rhombohedral LaAlO3 in R-3c, Hf on Al's site next to a vacancy of Al, charge -2, atom: Hf with 6 O at 1.96 to 2.03 Å, part of the defect; PBEsol ΔSCF on r2SCAN geometries (remark: such values missed their lab check, which had only other elements; the frozen core may make Hf's shifts 10 to 20% too large); Hf 4f core-level binding energy shift relative to substitutional Hf on the Al site in charge state +1: -0.51 eV
HfSiO4 in I41/amd, Si on Hf's site next to a vacancy of O, charge +2, atom: Hf with 7 O at 2.01 to 2.43 Å, 2.2 Å from the defect; PBEsol ΔSCF on r2SCAN geometries (remark: such values missed their lab check, which had only other elements; the frozen core may make Hf's shifts 10 to 20% too large); binding-energy shift of the Hf 4f photoemission peak from its position in the defect-free material: 0.90 eV
orthorhombic Hf0.5Zr0.5O2(100) on amorphous SiO2, Hf atom (bonded to 7 O at 1.98 to 2.68 Å and 1 H at 2.04 Å; bonded to the added H; 0.8 Å into the orthorhombic Hf0.5Zr0.5O2 from the interface) at an O vacancy with added H (charge +1; 0.8 Å into the orthorhombic Hf0.5Zr0.5O2 from the interface) in a stack; PBEsol ΔSCF on HSE06 geometries (remark: atoms' shifts narrowly missed their lab check; one small model of the interface; the alloy is an ordered stand-in; the frozen core made Hf's shifts 21% too large in test molecules); Hf 4f core-level binding energy shift, referenced to the mean line inside orthorhombic Hf₀.₅Zr₀.₅O₂ without the defect: 0.62 eV; Hf 4f initial-state shift relative to the mean line in orthorhombic-phase Hf₀.₅Zr₀.₅O₂ without the defect: 0.56 eV; total minus initial-state Hf 4f binding-energy shift, both referenced to the average inside orthorhombic Hf₀.₅Zr₀.₅O₂ without the defect: 0.06 eV
alpha-Al₂O₃, silicon-hafnium pair (Si_Al–Hf_Al), charge 0, atom: Hf with 6 O at 2.02 to 2.17 Å and 1 Si at 2.52 Å, part of the defect; HSE06 ΔSCF on r2SCAN geometries (remark: such values missed their lab check, which had only other elements; the frozen core may make Hf's shifts 10 to 20% too large); Hf 4f core-level binding energy shift relative to substitutional Hf on the Al site in charge state +1: -2.31 eV
Si(001) with an overlayer of HfO₂, Hf atom (bonded to 6 O at 2.00 to 2.21 Å; 3.8 Å from the defect's centre; 5.6 Å into the amorphous HfO2 from the interface) at an O vacancy (charge 0; 6.6 Å into the amorphous HfO2 from the interface) in a stack; PBEsol ΔSCF on HSE06 geometries (remark: atoms' shifts narrowly missed their lab check; one small model of the interface; the frozen core made Hf's shifts 21% too large in test molecules); Hf 4f binding energy shift with respect to the same atom without the defect: -0.03 eV; Hf 4f chemical shift due to initial-state effects, relative to the same atom in the defect-free system: 0.00 eV; final-state component of the Hf 4f CLS vs. the same atom in the defect-free cell: -0.03 eV